## polar orthorhombic (Pca21) ZrO2 with Zn on 3.12% of the cation sites and Mo on 3.12% of the cation sites, stress-free, one quasi-random Zr30ZnMoO64 cell, uniform polarization reversal through the tetragonal structure
r²SCAN+rVV10 results
remark: this method missed its lab check; real films switch at far lower fields
ideal coercive field from the steepest point of the switching energy profile, forward: 6.9 MV/cm
intrinsic switching field from the maximum slope of the energy path, backward: 7.2 MV/cm

## Ta(111)/w-Al0.86Sc0.14N(0001)/Ta(111) capacitor in short circuit, 8 cation planes thick, ordered alloy with zigzag chains of the rarer cation, bcc Ta strained to fit the film, abrupt single-domain model, planes counted from the interface that the polarization points away from
r²SCAN+rVV10 results
remark: not checked against measurements; an electrode reconstructed
out-of-plane polar cation–anion displacement δz in cation plane 1: 0.52 Å
out-of-plane polar cation–anion displacement δz in cation plane 2: 0.55 Å
out-of-plane polar cation–anion displacement δz in cation plane 3: 0.55 Å
out-of-plane polar cation–anion displacement δz in cation plane 4: 0.55 Å
out-of-plane polar cation–anion displacement δz in cation plane 5: 0.55 Å
out-of-plane polar cation–anion displacement δz in cation plane 6: 0.54 Å